At the PET-MAD-S 1.6 (machine-learned potential) level, BaYBi (No. 139) shows an elastic stiffness coefficient c44 of 13.68 GPa, a ν (Hill average) of 0.286, a polycrystalline longitudinal elastic wave velocity vl of 2.970 km s⁻¹, a polycrystalline transverse sound velocity of 1.625 km s⁻¹ and a θD^el of 161.7 K.
According to vdW-DF3-opt2, MgCd2HgS4 (No. 121) (+1.6% [100] uniaxial strain, lateral dimensions fixed) has a hole conductivity effective mass (directional harmonic mean) of 0.354 m_0, a strain energy of 1.323 meV atom⁻¹ and an applied uniaxial stress (σ > 0 for tension) of 1.081 GPa.
At the r2SCAN meta-GGA level, Y4In2O (No. 11) (-1% (001) biaxial strain) shows a cell volume per atom of 26 A^3/atom.
According to rVV10, AgPbOBr (P4/nmm) has a cell volume per atom of 27 A^3/atom.